CaSiAsBr$_3$ [P3m1, #156], temperature: 300, carriers: holes, doping: 19 / derived from HSE06 and from r²SCAN's bands with HSE06's correction to the gap (with spin-orbit coupling) / calculated E$_g$ (with SOC): 2.36 eV